{"compound": "tetragonal MgSnN₂", "space_group": "I-42d", "method": "LDA", "hole conductivity effective mass (directional harmonic mean) [m_e]": 0.353}
{"compound": "monoclinic BeZn₂CdSeTe₃", "space_group": "Pm", "system": "at 2 GPa", "method": "r²SCAN", "remark": "without LO-TO splitting", "highest optical phonon frequency at Γ [cm-1]": 478}
{"compound": "cubic VAu₃", "space_group": "Pm-3m", "method": "SevenNet-l3i5 (machine-learned potential)", "isotropic shear modulus μ (Hill approximation) [GPa]": 30.78, "isotropic Young's modulus in the Voigt–Reuss–Hill (VRH) scheme [GPa]": 84.90, "single-crystal elastic constant C11 [GPa]": 146.9, "single-crystal elastic constant C12 [GPa]": 102.3, "single-crystal elastic constant C44 [GPa]": 38.18, "isotropic Poisson ratio (VRH)": 0.379}
{"compound": "trigonal Ga₂AlP₂Sb", "space_group": "P3m1", "system": "at 6 GPa", "method": "PET-MAD-S 1.6 (machine-learned potential)", "cell volume per atom [A^3/atom]": 21}
{"compound": "trigonal NbPtS₃Se", "space_group": "P3m1", "method": "PBEsol", "remark": "doubtful: it includes the strain energy of another functional's geometry", "ΔHf [eV per atom]": -0.5}
{"compound": "HfTiNb8", "space_group": "Cmmm", "method": "r²SCAN", "mean nearest-neighbour (NN) distance of hafnium for a coordination number of 8 [Å]": 2.912}
{"compound": "tetragonal Al₅PAs₄", "space_group": "I-4m2", "method": "PBEsol", "remark": "without LO-TO splitting", "highest optical phonon frequency at Γ [cm-1]": 428}
{"compound": "NiAs-type PtSn", "space_group": "P63/mmc", "system": "-0.8% biaxial strain in the (11-20) plane", "method": "PBEsol", "N(E) within ~0.2 eV of EF [states/eV per atom]": 0.360, "average Fermi velocity [10⁵ m/s]": 9.935, "total energy per atom referenced to zero strain [meV/atom]": 1.724, "average in-plane stress (tensile positive) [GPa]": -1.663}
{"compound": "orthorhombic CsYLuF₇", "space_group": "Amm2", "method": "HSE06+BSE", "remark": "doubtful", "binding energy Eb of the lowest-energy direct exciton [eV]": 3.937, "energy of the first bright exciton [eV]": 5.497, "refractive index n at 589 nm with electron-hole interaction": 1.574}
{"compound": "trigonal BaLaSi₂Ge₂", "space_group": "P-3m1", "system": "on the lattice of BaLaAl2Ge2", "method": "PBEsol", "phonon-limited basal-plane resistivity at room temperature [μΩ·cm]": 46.95, "ρph(300 K) along c [μΩ·cm]": 119.3, "electron-phonon coupling constant λ": 1.184, "electron mean free path at room temperature [nm]": 2.794}
{"compound": "monoclinic ZrS₂", "space_group": "C2/m", "method": "HSE06+D3(BJ)", "Γ-point frequency of the computational cell's topmost phonon branch [cm-1]": 373.7}
{"compound": "AlY2LuO6", "space_group": "P3m1", "method": "r²SCAN", "theoretical band-gap energy [eV]": 3.9}
{"compound": "trigonal RhAuSn₂", "space_group": "P-3m1", "system": "on the lattice of NiAuSn2", "method": "PBEsol", "N(E) within ~0.2 eV of EF [states/eV per atom]": 0.389, "average Fermi velocity [10⁵ m/s]": 9.126, "polarization-averaged intraband plasma energy [eV]": 7.163, "basal-plane Drude plasma energy ħω_p [eV]": 7.926, "c-axis Drude plasma frequency [eV]": 5.319, "ρ × λ (directional average) [10⁻¹⁶ Ω m²]": 9.591}
{"compound": "rhombohedral In₂Ga₂AsP₃", "space_group": "R3m", "system": "at 2 GPa", "method": "r²SCAN", "minimum optical phonon frequency ω_min at the Γ point (imaginary modes negative) [cm-1]": 43.00}
{"compound": "rhombohedral Ge₄C", "space_group": "R3m", "system": "+2% biaxial strain in the (0001) plane", "method": "r²SCAN", "unit cell dimension a [Å]": 3.795, "lattice constant c [Å]": 45.77, "density ρ [g/cm³]": 5.279, "mean NN distance [Å]": 2.201, "minimum first-shell distance around Ge [Å]": 1.986, "first-shell Ge bond distance (max.) [Å]": 2.453}
{"compound": "MgTiRhAl", "space_group": "F-43m", "method": "LDA", "ΔHf [eV per atom]": -0.6}
{"compound": "orthorhombic ZrPt₂", "space_group": "Immm", "system": "on the lattice of NbPt2", "method": "TM", "N(E) within ~0.2 eV of EF [states/eV per atom]": 0.497, "average Fermi velocity [10⁵ m/s]": 6.075}
{"compound": "tetragonal CdIn₂SiN₄", "space_group": "I-42m", "method": "r²SCAN", "minimum optical phonon frequency ω_min at the Γ point (imaginary modes negative) [cm-1]": 121.7}
{"compound": "cubic TaRhNi₄", "space_group": "F-43m", "system": "-1.5% biaxial strain in the (001) plane", "method": "SCAN+rVV10", "theoretical band-gap energy [eV]": 0.0}
{"compound": "Fr2Li3I2Br3", "space_group": "C2/m", "method": "PBEsol", "Γ-point frequency of the computational cell's topmost phonon branch [cm-1]": 339.3, "hole conductivity effective mass (directional harmonic mean) [m_e]": 1.001}
{"compound": "rhombohedral In₃Ga₂AsSb₄", "space_group": "R3m", "method": "PET-OMAD-S (machine-learned potential)", "remark": "without LO-TO splitting", "highest optical phonon frequency at Γ [cm-1]": 236}
{"compound": "trigonal Pt₂S₃Te", "space_group": "P3m1", "system": "-1.5% biaxial strain in the (0001) plane", "method": "BEEF-vdW", "remark": "doubtful: it relaxed to a cell whose proportions differ from the given one's by over 8%", "total energy per atom referenced to zero strain [meV/atom]": 4.528, "average in-plane stress (tensile positive) [GPa]": -2.136}
{"compound": "tetragonal Ga₄AlN₅", "space_group": "I-4m2", "method": "r²SCAN+rVV10", "remark": "doubtful: it includes the strain energy of another functional's geometry", "ΔHf [eV per atom]": -0.9}
{"compound": "Ge2S3Se", "space_group": "Pm", "system": "+2% biaxial strain in the (100) plane, other dimensions held", "method": "r²SCAN+rVV10", "theoretical band-gap energy [eV]": 0.5}
{"compound": "cubic In₄As₃Bi", "space_group": "P-43m", "method": "PBEsol", "isotropic shear modulus μ (Hill approximation) [GPa]": 22.29, "isotropic Young's modulus in the Voigt–Reuss–Hill (VRH) scheme [GPa]": 58.08, "single-crystal elastic constant C11 [GPa]": 68.80, "single-crystal elastic constant C12 [GPa]": 39.19, "single-crystal elastic constant C44 [GPa]": 29.33, "isotropic Poisson ratio (VRH)": 0.303}
{"compound": "orthorhombic Ta₅Pt", "space_group": "Cmmm", "system": "on the lattice of V5Pt", "method": "PBEsol", "N(E) within ~0.2 eV of EF [states/eV per atom]": 0.493}
{"compound": "triclinic Cs₃RbTlBr₅", "space_group": "P1", "method": "LDA", "remark": "doubtful: it includes the strain energy of another functional's geometry", "excess enthalpy over a mechanical mixture of I4 Cs₄TlBr₅ and I4 Rb₄TlBr₅ [meV/atom]": 3.577}
{"compound": "AlTe", "space_group": "P63/mmc", "method": "HSE06+D3(BJ)", "remark": "doubtful: it includes the strain energy of another functional's geometry", "energy per atom referenced to the R3m structure [meV/atom]": 309.8}
{"compound": "tetragonal SbOBr", "space_group": "P4/nmm", "method": "LDA", "remark": "doubtful: it includes the strain energy of another functional's geometry", "ΔHf [eV per atom]": -1.3}
{"compound": "tetragonal CuNiSb", "space_group": "P4/nmm", "method": "vdW-DF2", "N(E) within ~0.2 eV of EF [states/eV per atom]": 0.664}
{"compound": "tetragonal BaTiN₂", "space_group": "I-42d", "method": "r²SCAN-L", "cell volume per atom [A^3/atom]": 17}
{"compound": "ZrSe2", "space_group": "Cmc21", "method": "rVV10", "Γ-point frequency of the computational cell's topmost phonon branch [cm-1]": 245.0}